compound & symmetry & case & theory & remark & result \\
\hline
C substituting for Si at the coincidence interface between O-terminated α-quartz SiO$_{2}$(0001) and B20 CoSi(001) & - & 1.54 nm² of interface per solute atom, surface cell ratio 8:7, relative rotation 0°, residual SiO$_{2}$ strain 2.9% / 1.8% & PBEsol & the same calculation in r2SCAN missed its lab check; an idealized interface, with no sites tried inside the SiO2; the partner has distorted; the host has moments that may be an artifact; the interface was relaxed in a higher electronic state; the conductor would break within itself first; the fracture surfaces are metastable; the bare oxygen-rich face may have a lower form & Rice-Wang change in work of separation per solute atom, solute on the CoSi fracture surface (negative if embrittling) -1.38 eV \\
gas-phase EI fragmentation pathway MnO(OH)$_{2}$ + e⁻ → Mn(OH)$_{2}$ + O⁺ + 2e⁻ & - & - & r²SCAN-D4//ωB97X-D3(BJ) & not checked against measurements; the double hybrid and the other functionals disagree & thermochemical threshold at 0 K 17.66 eV \\
β-Si$_{3}$N$_{4}$(0001) with 6.0 surface NH$_{2}$ and 6.0 surface NH species per square nanometre & - & reaction N-H* + N-Si(SiCl3)Cl2* → (N)2Si(SiCl3)Cl* + HCl (later ligand exchange; following N-H* + Si2Cl6 → N-Si(SiCl3)Cl2* + HCl; the grafted Si is bonded to one NH of the surface; SiCl3 = trichlorosilyl), 1.50 nm² simulation cell & r²SCAN+rVV10 & not checked against measurements & ΔE$_{r}$ at the best site identified, products at infinite separation 0.84 eV \\
Mo/Cu(100) (single adatom) & - & - & transition-state theory on RPBE with r²SCAN+rVV10's prefactor & the same calculation in r2SCAN+rVV10 missed its lab check on barriers; the prefactor is assumed, and may be tenfold off & exchange rate per path with a surface atom at 25 °C 3.5 s⁻¹; exchange rate per path with a surface atom at 100 °C 850 s⁻¹; exchange rate per path with a surface atom at 250 °C 450000 s⁻¹; exchange rate per path with a surface atom at 400 °C 1.4e+07 s⁻¹ \\
Ir (iridium) & #225 & freestanding nanowire (growth direction [100], diameter 0.43 nm), 4 atoms per unit cell & PBEsol on rescaled r²SCAN geometries & - & Fermi-level DOS per atom 2.10 states/(eV atom) \\
gas-phase dissociation Ir(thd)(CO)2⁺ → Ir(CO)2⁺ + thd & - & thd: 2,2,6,6-tetramethyl-3,5-heptanedionato & ωB97M-V//ωB97X-D3(BJ) & not checked against measurements; a ground state's spin is unsure & dissociation energy at 0 K 5.17 eV \\
SiBr$_{2}$* on Si-terminated t-WSi$_{2}$(112) & - & - & rev-vdW-DF2 & - & ZPE change on adsorption 0.04 eV; net QTAIM charge on the adsorbate -0.12 e; adsorption-induced work function shift Δφ for a surface area of 1.24 nm² per adsorbate 0.27 eV; highest harmonic wavenumber of the adsorbate 438 cm-1 \\
the reaction CNH* → CN* + H* on Mo/N-terminated β-Mo2N(001) & - & - & optB88-vdW//rev-vdW-DF2 & not checked against measurements; the program warned about an electronic state & reaction energy for separately adsorbed reactants and products -0.24 eV \\